Within LDA, molybdenum substituted for nickel at the (101) twin boundary in MnP-structured NiSi (solute concentration per unit boundary area: 1.98 nm⁻²) (remark: a lower structure may exist; the solute changed the boundary's structure; the functionals differ on the solute's moment) is found to have a m_Mo, magnetic moment of the Mo solute of 0.00 μB.